Calculations on substitutional Ti in diamond cubic Si (space group Fd-3m, cubic) (charge -1, spin 1/2, about D2d symmetry, nucleus: Si with 4 Si at 2.35 to 2.36 Å, 5.95 Å from the atom with the most spin, mean of 4 alike) with r2SCAN on HSE06 geometries (remark: sensitive to the k-mesh) yield a net spin on the atom (in its Voronoi cell) of 0.000 electrons.
With r2SCAN on HSE06 geometries, we obtain for interstitial Si in 4H-SiC (space group P63mc, hexagonal) (4H polytype, charge -1, spin 1/2, about C1 symmetry, nucleus: Si with 2 C at 1.79 to 1.85 Å and 3 Si at 2.04 to 2.48 Å, part of the defect and with the most spin) (remark: this charge is never the stable one) a net spin on the atom (in its Voronoi cell) of 0.388 electrons.
With r2SCAN on HSE06 geometries, we obtain for Mo on Hf's site in monoclinic HfO2 (space group P21/c) (charge -3, spin 1/2, about C1 symmetry, nucleus: Hf with 7 O at 2.04 to 2.26 Å, 3.82 Å from the atom with the most spin) (remark: this charge is never the stable one) a net spin on the atom (in its Voronoi cell) of 0.003 electrons.